DFT results

1. water-induced Si–O bond scission in aqueous Si(OSiH3)(OH)2-OSiH3 (a molecular model of SiO2), +4 explicit H2O, pure H2O, associative: LC-ωPBE-D3(BJ)/SMD//B3LYP-D4 (remark: this method missed its lab check; the change with temperature is unreliable) log10(k_Eyring/s⁻¹) per bond at 80 °C in pure water -0.9, log10(k_Eyring/s⁻¹) per bond at 160 °C in pure water -0.5
2. m-zirconia, Pt_Zr center, charge +2, spin 1, about C1 symmetry, nucleus: Pt with 6 O at 1.93 to 1.98 Å, part of the defect, 1.96 Å from the atom with the most spin: DD-PBE0 on HSE06 geometries (remark: transition-metal guests' couplings missed their lab check; a lower, rearranged state exists; the orbital term is left out, and may be large) ¹⁹⁵Pt dipolar hyperfine constant A_dip (A_∥ = A_iso + 2A_dip) -78.6 MHz
3. a 4-atom Nb cluster on graphene, lowest form found, unreacted with the surface: DFT (PBEsol) (remark: the same calculation in r2SCAN+rVV10 missed its lab check) binding energy per atom relative to isolated adatoms (positive = bound) 2.71 eV, detachment energy of one atom to an isolated adatom 3.39 eV, E/atom above the bulk metal 3.00 eV, reaction energy for dissociation into adsorbed fragments of 2 and 2 atoms 4.90 eV
4. a Ga vacancy near the interface of Si3N4 on the polar faces of Al0.25Ga0.75N, 3.2 Å into the Al0.25Ga0.75N from interface 1, the metal face, (0001), of Al0.25Ga0.75N against Si3N4: TASK (remark: one site in one model; shallow levels aren't counted; the defect moves or rebonds away from this site; a broken-symmetry spin state) equilibrium charge state with E_F = E_VBM of Al0.25Ga0.75N 3 e, stable charge state at the CBM of Al0.25Ga0.75N -3 e
5. reaction Ni(CH3CH(CH2)CH3)(tmeda)Cl* → Ni(CH3C(CH2)CH3)(tmeda)Cl* + H* on Al-terminated Ni2Al3(10-11), tmeda: tetramethylethylenediamine: rev-vdW-DF2 (remark: this method missed its lab check; further bonds break past the saddle) E_TS − E_IS, with the adsorbed reactant as initial state 0.82 eV
6. amorphous mixed oxide of indium, gallium and zinc in the atomic proportions 2:3:1, nearest metal to an H on metal at interstitial H (charge -1): r²SCAN ΔSCF (remark: not checked against measurements; a learned potential made the glass; some sites aren't minima in HSE06; some sites include a lasting rearrangement of the glass; most sites probably have a lower form) 1σ spread of the In 3d core-level binding-energy shift over 11 sites where that atom is In 0.34 eV
7. protonolysis reaction Ta(CH3)3Cl2 + CH3C(O)OH → Ta(CH3C(O)O)(CH3)3Cl + HCl in the gas phase: PBE0-D3(BJ)//ωB97X-D3(BJ) (remark: the same calculation in ωB97M-V missed its lab check on transition metals' reaction enthalpies) enthalpy change from reactants to products at 298 K 14.0 kJ mol⁻¹
8. hexagonal rhenium (Re) (No. 194), (10-10) slab, 16.7 Å thick slab, relaxed (1×1) surface cell, cleaved between planes 1.59 Å apart, topmost Re atom: DFT (r2SCAN) (remark: in r2SCAN the structure is unstable, or nearly so, even before it's strained) outward relaxation relative to the bulk-terminated position -0.14 Å, lateral atomic relaxation from the bulk-truncated position 0.00 Å, q_Bader -0.11 e, nearest-neighbor Re-Re distance 2.643 Å
9. orthorhombic Pd2Lu7Te2 (No. 44), r2SCAN cell and atomic positions, with b > c > a: r²SCAN + SOC + Boltzmann transport with a constant mean free path (remark: not checked against measurements) transverse Lorentz-force magnetoresistance Δρ/ρ (mean over three axes, B × MFP = 100 T nm) 2.3 %, transverse Lorentz-force magnetoresistance Δρ/ρ (mean over three axes, B × MFP = 1000 T nm) 82 %, three-axis-averaged longitudinal orbital magnetoresistance at Bλ = 100 T·nm 1.2 %, three-axis-averaged longitudinal orbital magnetoresistance at Bλ = 1000 T·nm 35 %
10. tetragonal tungsten disilicide (WSi2) (No. 139), rhodium hopping between interstitial positions: PBEsol on r²SCAN geometries (remark: not checked against measurements; may not be converged with the cell's size) highest saddle-point energy along the Rh diffusion path relative to bulk Rh 7.32 eV
11. wurtzite AlN with Mg on 6.25% of the cation sites and compensating vacancies on 2.08% of the N sites, stress-free, one quasi-random Al45Mg3N47 cell, lowest unconstrained path found for polarization reversal in 48 formula units: r²SCAN+rVV10 transition-state volume per cation 21.53 Å³, transition-state c/a ratio 1.609, calculated band-gap energy (at the transition state) 1.51 eV
12. the reaction CH3CH2OH* → CH2CH2OH* + H* on Ru(0001) precovered with 9.8 CO per nm², 1.02 nm² cell: r²SCAN+rVV10//rev-vdW-DF2 (remark: the same calculation in rev-vdW-DF2 missed its lab check on clean surfaces' barriers; any barrier to entering the layer is left out) TS energy vs. gas-phase reactant -0.25 eV